Calculated properties

Calculations on tetragonal AlAsS4 (I-4) with HISS+SOC yield a volume of 24 A^3/atom. Calculations on AlGaTe2 (Cm) with HLE17 (remark: doubtful) yield a me* of 0.36 m_e. Calculations on tetragonal AlCdRh4Sc2 (P4/mmm) with HSE06 hybrid DFT yield a lowest q = 0 optical phonon frequency ν_opt (minus sign if imaginary) of 115.6 cm⁻¹. With rev-vdW-DF2, we obtain for monoclinic SbNSe (P21/c) (biaxial ε∥ = +1%, (001) plane) a hole conductivity effective mass (directional harmonic mean) of 0.293 m_e, an energy difference ΔE with respect to the unstrained lattice of 0.007 meV atom⁻¹ and a mean in-plane stress σ∥ (positive = tensile) of 0.099 GPa.